First-principles data

optPBE-vdW run on In₃AlAs₄ (P3m1), (11-20) face, 10.5 Å thick film finished: ionization energy = 5.24 eV
DFT-r2SCAN run on InGaTe₂, neutral In(Ga) in a sheet, 36 atoms/cell finished: thickness d from the bottommost to the topmost atom = 5.432 Å, mean radial displacement of the defect's first coordination shell (positive outward) = 0.150 Å, largest displacement of a host atom = 0.164 Å
SevenNet-l3i5 (machine-learned potential) run on Hf₅MnSb₂ (I4/mcm), (1 0 1) face, 7.3 Å thick film finished: surface energy per unit area = 1.22 J m-2
SOGGA run on NaCdSbS₃ (C2/c) finished: formation energy = -0.63 eV/atom
DFT-HSE06 run on KSc₂F₇ (Cmmm) finished: a-axis lattice constant = 6.561 Å, unit-cell edge length b = 10.69 Å, c lattice constant = 4.058 Å
AM05 run on Pt9Cu2In (P4/mmm) finished: DOS near E_F (about ±0.4 eV) = 0.853 states/eV per atom
DFT-r2SCAN run on CsLi2H6N3 (Cmcm), Cd substituting for Li, 12.5% Cd finished: calculated largest gap near E_F = 2.339 eV, calculated energy of the lowest unoccupied state relative to the highest occupied state = 0.000 eV
DFT-PBEsol run on TaCoCuAl (F-43m), (1 1 0) face, 6.3 Å thick film finished: surface energy per unit area = 2.30 J m-2
DFT-HSE06 run on Nb2Co3Zn2 (R-3m) finished: net magnetic moment μ = 0.14 μB per atom
DFT-r2SCAN run on MgAg2Sn (P4/mmm), Al substituting for Sn, 1 in 8 finished: DOS near E_F (about ±0.4 eV) = 0.279 states/eV per atom
DFT-r2SCAN run on MnIn₂S₂Se₂ (C2), neutral V(S), 35 atoms/cell finished: net magnetic moment of the simulation cell (spin only) = 25 μB, maximum local spin moment = 4.380 μB
DFT-HSE06 run on InGa₅AlP₇ (Imm2), neutral V(Ga) (site 1 of 5), 28 atoms/cell finished: calculated largest gap near E_F = 1.850 eV, calculated energy of the lowest unoccupied state relative to the highest occupied state = 0.000 eV
DFT-r2SCAN run on Sr₂Al₇Si (P-4m2), neutral V(Al) (site 4 of 5), 40-site supercell, all Δμ = 0 relative to the elemental phases finished: E_f = 0.55 eV
DFT-r2SCAN run on Co₃Pd₂Ni₅ (Cm) finished: a-axis lattice constant = 9.153 Å, unit-cell edge length b = 2.576 Å, c lattice constant = 9.810 Å
HSE12 run on ZnAs2 (P21/c), Cd substituting for Zn (site 1 of 2), 1 in 16 finished: calculated largest gap near E_F = 1.071 eV, calculated energy of the lowest unoccupied state relative to the highest occupied state = 1.071 eV [experiment: undoped ZnAs2 (P21/c): band gap = 0.92 eV]
DFT-PBEsol run on Ba₆RhSb₂ (P31m) finished: DOS near E_F (about ±0.4 eV) = 0.848 states/eV per atom